DFT results

Crystal & Symmetry & Functional & Remark & E − E(P3221) [meV/atom] \\
\hline
alpha-cristobalite silica & P4_12_12, #92 & MS2 & doubtful: it includes the strain energy of another functional's geometry & 1.30 \\